When P21/m HfTe3(10-1) on Pnma MoO3(100) is calculated with r2SCAN+rVV10, the closest atomic contact across the interface is 2.15 angstrom and the interface dipole barrier is -1.97 eV. When Fm-3m Al(100) on I4mm BaSrTi2O6(110) [perovskite (100)] is calculated with r2SCAN+rVV10, the closest atomic contact across the interface is 1.91 angstrom and the interface dipole barrier is 0.122 eV. When P213 RhSi(111) on P42/mnm TiO2(110) is calculated with r2SCAN+rVV10, the closest atomic contact across the interface is 1.71 angstrom and the interface dipole barrier is -0.130 eV. When TiGe₂(001) deposited on rhombohedral GeTe(112̄0) is calculated with r2SCAN+rVV10, the closest atomic contact across the interface is 2.47 angstrom and the interface dipole barrier is -0.425 eV.